a nitrogen dangling bond with two Ga neighbours and one Al neighbour plus an added H atom, near the interface of Si3N4 grown on the polar faces of Al0.25Ga0.75N (1.1 Å deep in Al0.25Ga0.75N, interface 2, N-face (000-1) Al0.25Ga0.75N/Si3N4) was studied in hybrid DFT (HSE06) (remark: one site in one model; a lower structure may be missing; not checked against measurements), where its ΔE_rxn for passivation at E_F = (E_C + E_V)/2 of Al0.25Ga0.75N (molecular H2 reservoir, negative = exothermic) equals -2.33 eV.
Within r2SCAN+rVV10, a C atom (bonded to 3 C, and to W of the surface) of intact adsorbed (2,4-dimethylpentadienyl)(ethylcyclopentadienyl)ruthenium on clean W(110) (at a coverage of 0.88/nm²) (remark: partly dissociated, with a bond stretched by over 18%) is found to have a shortest C–C bond length of 1.51 Å, a longest C-C bond distance of 1.52 Å, a C–W(surf) bond length of 2.22 Å and a z − z(top heavy atom of the adsorbate-free surface) of 2.2 Å.
Within hybrid DFT (HSE06), a fluorine–nitrogen defect pair (FO–NO) in zircon (ZrSiO4) (charge -1, spin 1/2, about Cs symmetry, nucleus: N with 1 Si at 1.63 Å and 2 Zr at 2.06 to 2.15 Å, part of the defect, 4.63 Å from the atom with the most spin) (remark: this charge is never the stable one) is found to have a ¹⁴N Fermi contact hyperfine constant of -0.03 MHz, a nitrogen-14 anisotropic hyperfine parameter (A∥ − a)/2 of 0.05 MHz, an e²Qq/h (¹⁴N) of 0.64 MHz, a nuclear quadrupole coupling asymmetry η of 0.12 and a local spin population from Voronoi analysis of 0.000 electrons.
CH3OH* → CH3O* + H*, Ru(10-15), 2.4 Me-amd nm⁻² precoverage (1.69 nm² cell, Me-amd: N,N'-dimethylacetamidinate) was studied in rev-vdW-DF2, where its d(O–H) at the transition state for the bond being cleaved equals 1.43 Å, its modulus of the imaginary harmonic frequency of the transition structure on a rigid slab equals 1159 1/cm, its transition-state net Bader charge of the adsorbate equals -0.42 e and its ΔE_ZPE‡ for the forward reaction equals -0.23 eV.
C on O's site next to Cl on O's site in monoclinic ZrO2 (space group P21/c) (charge 0, spin 1/2, on the O site with 4 Zr at a mean 2.21 Å and the O site with 3 Zr at a mean 2.09 Å, about C1 symmetry, nucleus: Zr with 6 O at 2.09 to 2.23 Å, 1 C at 2.27 Å and 1 Cl at 3.24 Å, 2.27 Å from the atom with the most spin) was studied in PBEsol on HSE06 geometries (remark: this charge is never the stable one; the isotropic part lacks core polarization), where its ⁹¹Zr dipolar hyperfine term T (A∥ = a_iso + 2T) equals -1.53 MHz.
Within r2SCAN molecular dynamics, one impact of a neutral 15 eV Ar atom on single WS2 sheet (launched straight down at a 0 K slab, toward a spot 0.1 Å from the middle of the widest space between top atoms, on a line 1.73 Å from one top S and 1.87 Å from a second, depths counted down from the highest host atom, negative values lying above it) (remark: one trajectory, not a mean) is found to have a projectile nearest-neighbour distance after 72.1 fs of 2.36 Å, a projectile nearest-neighbour distance after 86 fs of 2.61 Å, a projectile nearest-neighbour distance after 96.9 fs of 3.09 Å and a projectile nearest-neighbour distance after 107.2 fs of 3.69 Å.
Within PBEsol on r2SCAN geometries, an extra Rh atom in amorphous Zn2SiO4 (mean over cells' lowest sites) (remark: not checked against measurements; a learned potential made the glass) is found to have an ε(+/3+) − E_v of 0.90 eV and an ε(−/+) − E_v of 2.13 eV.
Within DFT (r2SCAN), interstitial O at the Σ5 (310)[001] symmetric tilt grain boundary in rock-salt TiN (areal solute density 1/0.57 nm⁻²) (remark: not checked against measurements) is found to have a change in Griffith work of interfacial separation per solute atom (Rice-Wang, negative if embrittling), solute at the energetically preferred site on either fracture surface of -1.63 eV, a ΔW_sep (solute at its lowest-energy fracture-surface site) of -0.46 J/m^2 and an E(solute at its most stable site on either fracture surface) − E(solute on an interstitial site in bulk TiN) of -6.45 eV.
Within r2SCAN on r2SCAN+rVV10 geometries, a C atom (bonded to 3 H and N; C-N 1.49 Å; one of 2 alike) of intact adsorbed ZrCp(NMe2)3 on beta-Si3N4 (0001) (clean surface) (at a coverage of 0.67/nm²) (remark: the surface is metastable, as it has a lower form; partly dissociated, with a bond stretched by over 18%) is found to have a ground-state q_Bader(C) of 0.30 e, a net Bader charge of the core-ionized carbon atom, core-hole charge included of -0.80 e and a Bader electron gain ΔN of the adsorbate in response to core ionization (overestimates the transferred charge) of 0.18.
Aluminum in an interstitial position (Al_i) in rock-salt PbSe (space group Fm-3m, cubic) (μ_i = μ_i(pure element) for every species) was studied in hybrid DFT (HSE06) (remark: a lower state may be missing; not checked against measurements), where its defect formation energy with E_F halfway between the VBM and CBM equals 0.04 eV, its lowest-formation-energy charge state at midgap equals 3 e and its energy of formation for net charge +3 with the electron chemical potential at the VBM equals -1.04 eV.
Within r2SCAN+rVV10, beryllium and zirconium co-doped AlN, hexagonal BN-like polymorph with planarity enforced, 4.17% and 4.17% of cation sites respectively (σ = 0, single SQS configuration, Al44Be2Zr2N48) is found to have an effective coordination number of Al of 4.6, an average bond length of Al of 1.944 Å, an effective coordination number of Be of 3.8, an average bond length of Be of 1.871 Å, an effective coordination number of Zr of 4.8 and an average bond length of Zr of 2.077 Å.
An O atom (of a hydroxyl; neighbours In at 2.15 Å (which has 6 O), In at 2.19 Å (6 O), In at 2.48 Å (6 O); H at 0.964 Å; 0.96 Å from the defect) at interstitial H (charge +1; as a hydroxyl; nearest metals In at 2.6 Å, Zn at 2.7 Å, In at 2.8 Å, Ga at 3.0 Å and In at 3.1 Å) in amorphous InGaZnO4 of low density (5.53 g/cm³) (1 eV broadening, energy scale calibrated to ZnO's measured peak) was studied in r2SCAN with a full core hole (remark: not checked against measurements; a learned potential made the glass), where its O K-edge absorption cross section at the 1st of 2 peaks equals 1.44 Mb and its O K-edge XAS peak cross-section (peak 2 of 2) equals 0.89 Mb.
Within optB88-vdW//rev-vdW-DF2, the reaction Si3H8* → SiH3SiH2SiH2* + H* on Si-terminated CoSi2(111) precovered with 2.7 Me-amd per nm² (1.49 nm² cell, Me-amd: N,N'-dimethylacetamidinate) (remark: the same calculation in rev-vdW-DF2 missed its lab check on clean surfaces' barriers; the layer has a lower arrangement that the search missed) is found to have a barrier height from the adsorbed reactant to the transition state of 0.86 eV and a transition-state energy referenced to the vapour-phase reactant of 0.17 eV.
Within ωB97M-V//ωB97X-D3(BJ), the gas-phase ligand exchange Sc(Me-amd)Cp2 + SiH2Cl2 → ScCp2Cl + SiH2ClN(C(CH3)(NCH3))(CH3) (Me-amd: N,N'-dimethylacetamidinate) (remark: not checked against measurements) is found to have a Δ_rH(298 K) of -2.5 kJ/mol, a Gibbs free energy change for the reaction at 100 °C and 1 bar of -7.1 kJ/mol, a Gibbs free energy change for the reaction at 200 °C and 1 bar of -8.7 kJ/mol, a Gibbs free energy change for the reaction at 300 °C and 1 bar of -10.3 kJ/mol and a Gibbs free energy change for the reaction at 400 °C and 1 bar of -11.9 kJ/mol.
A carbon–tungsten defect pair (CO–WHf) in HfZrO4 (space group Pc, monoclinic) (polar orthorhombic phase, Hf and Zr in alternate (001) planes, charge -1, spin 1/2, on the O site with 1 Hf and 2 Zr at a mean 2.11 Å, about C1 symmetry, nucleus: Zr with 6 O at 2.10 to 2.28 Å and 1 C at 2.15 Å, 3.53 Å from the atom with the most spin) was studied in hybrid DFT (HSE06) (remark: hardly checked against measurements for such a metal; the isotropic part is numerically unsure by about 3 MHz; the isotropic part lacks core polarization), where its ⁹¹Zr principal hyperfine coupling constant of smallest magnitude equals 6.86 MHz, its zirconium-91 principal hyperfine coupling (intermediate in magnitude) equals 7.47 MHz and its largest-magnitude principal value of the ⁹¹Zr hyperfine tensor equals 10.1 MHz.
The band of the antisymmetric Ru-C stretch of CH bonded to two C and Ru (mixed with the skeletal bend at CH bonded to two C and Ru; the higher in wavenumber of 2 such; 3 modes per cell) at the reacting site after the step Ru(EtCp)2 → C14H17Ru* + H* (Ru(EtCp)2 dissociates at a C-H bond of an ethyl's CH3) on bare Ir(111) (1.0 nm² cell) was studied in r2SCAN+rVV10 (remark: not checked against measurements; the product may have lower forms), where its IR intensity per cell from the dynamic dipole normal to the surface equals 15 km/mol.
Within PBEsol on HSE06 geometries, Pt on Si's site next to interstitial Li in diamond cubic Si (space group Fd-3m) (charge 0, spin 1/2, about C1 symmetry) (remark: the ground state is unsure) is found to have a combined contribution of all lithium atoms to the net spin magnetisation of 0.01 electrons, a combined contribution of all platinum atoms to the net spin magnetisation of 0.18 electrons and a combined contribution of all silicon atoms to the net spin magnetisation of 0.81 electrons.
P-site-doped AlP (F-43m) with 7.6×10²⁰ Si atoms per cm³ (3.12% of that sublattice) (non-SOC calculation, ordered array of charge-neutral dopants, undoped r2SCAN cell parameters, dopant point group -43m) was studied in LAK on r2SCAN geometries (remark: not checked against measurements; another form is close in energy, and other methods may prefer it; its carriers are neither clearly free nor bound; the valence band edge is ill-defined), where its change in energy with doping of the lowest level split from the top of the valence band, for minority spin equals -0.235 eV, its spectral weight of the lowest VBM-derived level (minority spin) equals 47 %, its energy of the second-lowest minority-spin VBM-derived level relative to the undoped VBM equals 0.390 eV and its minority-spin spectral weight carried by the second-lowest level arising from the splitting of the valence band maximum (VBM) equals 52 %.
A vacancy of Hf next to interstitial H in monoclinic HfO2 (space group P21/c) (net spin 1 μB at charge 0 and 0 μB at charge -1) was studied in HISS (remark: such values missed their lab check), where its vertical transition energy for radiative electron capture, initial charge state 0 equals 2.62 eV and its vertical absorption energy for exciting an electron from the defect at charge -1 to the conduction band equals 5.98 eV.
Within hybrid DFT (HSE06), a boron–magnesium defect pair (BC–MgSi) in 4H-SiC (4H polytype, charge 0, spin 1/2, on the hexagonal site of Si and the quasi-cubic site of C, about C1 symmetry, nucleus: B with 3 Si at 1.93 Å and 1 Mg at 2.29 Å, part of the defect, 3.6 Å from the atom with the most spin) (remark: this charge is never the stable one; in a test radical the isotropic part was over 25% off the all-electron value) is found to have an isotropic ¹¹B hyperfine coupling constant of -3.53 MHz and a ¹¹B anisotropic hyperfine constant b (A∥ = a + 2b) of 2.18 MHz.
Within transition-state theory with Eckart tunneling on PBE0-D3(BJ)//ωB97X-D3(BJ), the gas-phase protolysis Pt(CH3)2Cp(OH) + H2O → Pt(CH3)Cp(OH)2 + CH4 (remark: the same calculation in ωB97M-V missed its lab check on rates; part of the path wasn't followed, so the barrier may be higher) is found to have a log₁₀ of the second-order rate constant (cm³ molecule⁻¹ s⁻¹) in the infinite-pressure limit at 100 °C of -36.4, a log₁₀ of the second-order rate constant (cm³ molecule⁻¹ s⁻¹) in the infinite-pressure limit at 200 °C of -31.7, a log₁₀ of the second-order rate constant (cm³ molecule⁻¹ s⁻¹) in the infinite-pressure limit at 300 °C of -28.6 and a log₁₀ of the second-order rate constant (cm³ molecule⁻¹ s⁻¹) in the infinite-pressure limit at 400 °C of -26.3.
Within LAK on r2SCAN geometries, an O atom (bonded to 1 In and 2 Ga; 3.96 Å from the defect) at interstitial H (charge -1; as H on metal; nearest metals Ga at 1.7 Å, In at 1.9 Å, In at 2.4 Å, Ga at 2.9 Å and Ga at 3.4 Å) in amorphous indium-gallium oxide (1:2 In:Ga) (remark: such values missed their lab check; a learned potential made the glass; usually not the lowest form at this charge) is found to have a ¹⁷O quadrupole coupling constant (C_Q) of 4.49 MHz.
Within hybrid DFT (HSE06), a hydrogen–hydrogen defect pair (H_i–H_i) in cubic Y2O3 (space group Ia-3, cubic) (charge +1, spin 1/2, about C1 symmetry, nucleus: O with 4 Y at 2.26 to 2.33 Å and 1 H at 2.40 Å, 2.4 Å from the atom with the most spin) (remark: this charge is never the stable one) is found to have a smallest-magnitude principal value of the ¹⁷O hyperfine tensor of -6.11 MHz, a ¹⁷O HFC principal value A_ii (second largest in magnitude) of -6.25 MHz, a largest-magnitude principal value of the ¹⁷O hyperfine tensor of -41.8 MHz and a core contribution to the ¹⁷O Fermi contact term of 9.97 MHz.
An O atom (bonded to 2 In and 1 Ga; 3.38 Å from the defect) at an O vacancy with one H 2.5 Å away (charge -1; as H on metal; the missing O was bonded to 3 In; the metals nearest to the vacant site are In at 1.6 Å, In at 1.9 Å, In at 2.2 Å, Ga at 3.2 Å and In at 3.5 Å) in amorphous In-Ga oxide (In:Ga = 1:1) was studied in LAK on r2SCAN geometries (remark: such values missed their lab check; a learned potential made the glass; metals trap two of the electrons, and in HSE06 such forms are almost never as stable as charge +1), where its ¹⁷O quadrupole coupling constant (C_Q) equals 3.20 MHz.